DFT results

crystal; symmetry; theory; bulk modulus [GPa]
Ca2AlGeAs; P2_1/m, No. 11; r²SCAN; 52
AuC3NH5Cl; P2_1/m, No. 11; r2SCAN+rVV10; 13
KInW2O8; P-3m1, No. 164; r²SCAN; 37
Sc5Zr3N8; R-3m; r²SCAN; 231